DFT results

With PBEsol on r2SCAN geometries, we obtain for an O vacancy (2.0 Å into the amorphous SiO2 from the electrode's outer plane; nearest its centre are Si at 1.1 Å, Ti at 1.9 Å and O at 2.2 Å) in a stack of pair of (001) TiN electrodes separated by amorphous HfO2 and amorphous SiO2 (stack enriched in O by 1.7 atoms/nm²) (remark: atoms' shifts narrowly missed their lab check; one small model of the interface; the stack has a lower, rebuilt form) a N 1s ΔBE due to the defect (initial state, single atom, r = 3.0 Å from the defect centre) of 0.07 eV, a N 1s ΔBE due to the defect (initial state, single atom, r = 3.1 Å from the defect centre) of 0.05 eV, a defect-induced O 1s XPS binding energy shift in the initial-state approximation, averaged over 2 atoms located 3.3 Å from the center of the defect of 0.01 eV, a Si 2p ΔBE due to the defect (initial state, single atom, r = 3.3 Å from the defect centre) of -0.20 eV, an O 1s ΔBE due to the defect (initial state, single atom, r = 3.4 Å from the defect centre) of -0.01 eV and a Si 2p ΔBE due to the defect (initial state, single atom, r = 3.4 Å from the defect centre) of -0.17 eV.

Calculations on an N vacancy (charge +1; 0.7 Å into the amorphous Si2N2O from the interface; nearest its centre are O at 0.4 Å, Si at 1.6 Å and Si at 2.1 Å) in a stack of Si2N2O-covered Si(001) with PBEsol on HSE06 geometries (remark: atoms' shifts narrowly missed their lab check; one small model of the interface; atoms move off their sites) yield a N 1s ΔBE due to the defect (initial state, single atom, r = 3.6 Å from the defect centre) of 0.02 eV, a Si 2p ΔBE due to the defect (initial state, single atom, r = 3.6 Å from the defect centre) of 0.03 eV, an O 1s ΔBE due to the defect (initial state, single atom, r = 3.8 Å from the defect centre) of 0.36 eV and a Si 2p ΔBE due to the defect (initial state, single atom, r = 3.9 Å from the defect centre) of 0.00 eV.

Calculations on an N vacancy (charge -3; 6.2 Å into the amorphous Si3N4 from the interface; nearest its centre are Si at 1.4 Å, Si at 1.7 Å and Si at 1.8 Å) in a stack of SiO2/Si3N4 with PBEsol on HSE06 geometries (remark: atoms' shifts narrowly missed their lab check; one small model of the interface; not converged with the cell's size) yield a N 1s ΔBE due to the defect (initial state, single atom, r = 3.3 Å from the defect centre) of -0.89 eV, a Si 2p ΔBE due to the defect (initial state, single atom, r = 3.4 Å from the defect centre) of -1.91 eV, a N 1s ΔBE due to the defect (initial state, single atom, r = 3.4 Å from the defect centre) of -1.50 eV and a Si 2p ΔBE due to the defect (initial state, single atom, r = 3.5 Å from the defect centre) of -0.97 eV.

With PBEsol on HSE06 geometries, we obtain for an N dangling bond (backed by three Ga) (charge -1; 1.1 Å into the GaN from the interface at the N face (000-1) of GaN; nearest its centre are N at 0.0 Å, Ga at 1.8 Å and Ga at 1.9 Å) in a stack of Al2SiO5 on GaN(0001) (remark: atoms' shifts narrowly missed their lab check; one small model of the interface) an initial-state ΔBE(N 1s) due to the defect (avg. of 2 atoms, higher ΔBE of 2 site types 3.1 Å from defect center) of -0.46 eV, a defect-induced initial-state N 1s binding-energy shift averaged over 2 atoms 3.2 Å from the defect center (lower-valued of 2 site types at that distance) of -0.43 eV, a defect-induced N 1s core-level binding energy shift (initial-state approximation, single atom at 3.2 Å from the defect centre, higher-valued of 2 groups there) of -0.37 eV, a N 1s ΔBE due to the defect (initial state, single atom, r = 3.3 Å from the defect centre) of -0.40 eV, a defect-induced O 1s XPS binding energy shift in the initial-state approximation, averaged over 2 atoms located 3.4 Å from the center of the defect of -0.51 eV and an Al 2p ΔBE due to the defect (initial state, single atom, r = 3.5 Å from the defect centre) of -0.46 eV.